Computed values

| Formula | Space group | Case | Method | Remark | Result |
|---|---|---|---|---|---|
| MoSi2-type PdTi2 | - | substitutional Si on the Ti site (Si_Ti), 1-in-18 replacement | HSE06 | - | electronic density of states near the Fermi level (within about 0.4 eV) 0.523 states/eV per atom |
| FePtTa4 | No. 124 | - | EAM (force field) | - | elastic stiffness coefficient c44 58.68 GPa; ν (Hill average) 0.359; longitudinal acoustic velocity (polycrystalline average) 3.750 km s⁻¹; isotropic aggregate VS 1.757 km s⁻¹; Debye temperature derived from elastic moduli 230.4 K |
| Ta3WSe8 | Cm | sheet, 1 layer | r2SCAN+D3(BJ) | - | electronic density of states near the Fermi level (within about 0.2 eV) 0.436 states/eV per atom |
| AuCoCuSn3(10-10) slab | No. 164 | film 7.0 angstroms in thickness | r2SCAN+rVV10 | - | electronic density of states near the Fermi level (within about 0.2 eV) 0.613 states/eV per atom |
| Ca2Ga4SnZn3 | No. 115 | - | EV93 | - | electronic density of states near the Fermi level (within about 0.4 eV) 0.253 states/eV per atom |
| HfNiSi2 | No. 129 | - | r2SCAN | - | heat of formation -0.62 eV/atom |
| PtNi2Cu3 | P3m1 | (11-20) surface, 5.2 Å film | r2SCAN | doubtful | surface energy σ 1.97 J/m^2 |
| ordered Hg0.25Zn0.75S0.25Se0.75(0 1 0) slab | No. 8 | film 8.0 angstroms in thickness | r2SCAN | - | ionization potential (IP) 5.94 eV |
| pyrochlore Mn2O7Sc2 | - | substitutional Ti on the Sc site (Ti_Sc), 1-in-8 replacement | HSE06 | doubtful: it includes the strain energy of another functional's geometry | energy of substitution 1.93 eV |
| LaPdSn | P31m | neutral Pd vacancy (next to 3 La and 6 Sn), 27-atom cell, from the pure elements | r2SCAN+SOC | doubtful: it includes the strain energy of another functional's geometry | defect formation energy 1.92 eV |
| ordered Mg0.25Cd0.625Hg0.125Te | No. 8 | - | HSE06 | doubtful: it includes the strain energy of another functional's geometry | heat of formation -0.67 eV/atom |
| MgZn4Se5 | I-4 | (100) surface, 9.0 Å film | r2SCAN | - | electron affinity 4.19 eV |
| Ag3AuLa4 | No. 6 | - | rMS-RPBEl | doubtful: it includes the strain energy of another functional's geometry | alloy formation enthalpy from the Pnma parent compounds LaAu and LaAg -2.887 meV atom⁻¹ |
| AuGeLaSr | No. 216 | - | PBEsol | - | electronic density of states near the Fermi level (within about 0.4 eV) 0.351 states/eV per atom |
| Mo3ReS6Te2 | Pmm2 | neutral Te interstitial, 24-atom cell | LDA | - | electronic density of states near the Fermi level (within about 0.4 eV) 0.212 states/eV per atom |
| MgAg2Cu | I4/mmm | - | PET-MAD-S 1.6 (machine-learned potential) | - | volume per atom 16.0 A^3/atom |
| Al3MoRu4 | No. 123 | neutral antisite Al on the Ru sublattice (Al_Ru), supercell size: 32 atoms | r2SCAN+D3(BJ) | doubtful: the average over energy may be far from the value at the Fermi level itself, and can even change the other way | electronic density of states near the Fermi level (within about 0.4 eV) 0.304 states/eV per atom |
| Bi4GeTe7 | No. 164 | substitutional Br on the Te site (Br_Te) (site 3 of 4), 1-in-21 replacement | HSE06 | doubtful: it includes the strain energy of another functional's geometry | energy of substitution 0.10 eV |
| AgBGeO4 | No. 82 | - | MACE-MPA-0+D3(BJ) (machine-learned potential) | - | elastic stiffness coefficient c44 24.28 GPa; ν (Hill average) 0.373; longitudinal acoustic velocity (polycrystalline average) 5.643 km s⁻¹; isotropic aggregate VS 2.541 km s⁻¹; Debye temperature derived from elastic moduli 370.5 K |
| AgAl6 | No. 139 | - | optB88-vdW | - | electronic density of states near the Fermi level (within about 0.4 eV) 0.328 states/eV per atom |
| Fe7Rh | Im-3m | neutral Fe vacancy (next to 8 Fe), 32-atom cell, Rh-rich | PBEsol | - | defect formation energy 2.35 eV |
| ilmenite NiO3Ti | No. 148 | substitutional Mo on the Ti site (Mo_Ti), 1-in-8 replacement | r2SCAN+rVV10 | not the ground state; doubtful | net spin magnetic moment per cell 14 μ_B; largest on-site spin moment 1.653 μ_B |
| PPt6Y2 | No. 12 | - | PBEsol | - | bulk modulus 188 GPa |
| Al2NiSr(11-20) slab | No. 160 | film 4.2 angstroms in thickness | r2SCAN | - | average nearest-neighbor distance ⟨dNN⟩ 2.532 Å; extent of the slab's atomic coordinates along the surface normal 2.454 Å; minimum interatomic distance 2.369 Å |